Calculated properties

According to SevenNet-l3i5 (machine-learned potential), hexagonal Th5Sb3 in P6_3/mcm has a lowest optical phonon at the zone centre (negative if imaginary) of 39.77 cm⁻¹.
At the r2SCAN level, orthorhombic Cd3BeS2Se2 in Cmm2 shows a lowest optical phonon at the zone centre (negative if imaginary) of 49.87 cm⁻¹, a mean electronic relative permittivity of 5.888 and a long-wavelength refractive index (mean over directions) of 2.426.